First-principles data

C14H9ClN2 in P21 | r2SCAN+rVV10 | second-order elastic constant C44: 6.3 GPa | second-order elastic constant C55: 7.0 GPa | second-order elastic constant C66: 15.2 GPa | second-order elastic constant C15: 0.5 GPa | second-order elastic constant C25: 4.4 GPa | second-order elastic constant C35: -5.4 GPa
CaSiO3 (calcium metasilicate) in P21/m | r²SCAN | second-order elastic constant C44: 29.5 GPa | second-order elastic constant C55: 37.9 GPa | second-order elastic constant C66: 41.7 GPa | second-order elastic constant C15: 1.8 GPa | second-order elastic constant C25: -4.3 GPa | second-order elastic constant C35: 6.8 GPa
intermetallic VMo4Rh5 in Pmmm | r²SCAN | second-order elastic constant C44: 165 GPa | second-order elastic constant C55: 61.0 GPa | second-order elastic constant C66: 179 GPa
RhIr2Te6 (rhodium iridium telluride) in C2/m | r²SCAN | second-order elastic constant C44: 44.8 GPa | second-order elastic constant C55: 66.3 GPa | second-order elastic constant C66: 45.6 GPa | second-order elastic constant C15: -15.8 GPa | second-order elastic constant C25: 3.4 GPa | second-order elastic constant C35: -17.3 GPa